Calculations on a single Co adatom on the Cu_0.75Sb_0.25 top layer of Cu(111) with transition-state theory on r2SCAN+rVV10 (remark: not checked against measurements; the added element's arrangement is assumed) yield a hopping rate per path in the easiest direction at 25 °C of 9.3e+06 s⁻¹, a hopping rate per path in the easiest direction at 100 °C of 1.1e+08 s⁻¹, a hopping rate per path in the easiest direction at 250 °C of 1.9e+09 s⁻¹ and a hopping rate per path in the easiest direction at 400 °C of 9.4e+09 s⁻¹.
Calculations on a single Co adatom on Ru(0001) with Ga in a quarter of its top layer with transition-state theory on PBEsol (remark: not checked against measurements; a lower route may have been missed; the added element's arrangement is assumed) yield a hopping rate per path in the easiest direction at 25 °C of 73 s⁻¹, a hopping rate per path in the easiest direction at 100 °C of 10000 s⁻¹, a hopping rate per path in the easiest direction at 250 °C of 2.8e+06 s⁻¹ and a hopping rate per path in the easiest direction at 400 °C of 6.2e+07 s⁻¹.